DFT results

According to r2SCAN, CuNi$_2$Ti (110) [P4/mmm] (d$_{slab}$ = 10.7 Å) has a WF of 4.66 eV.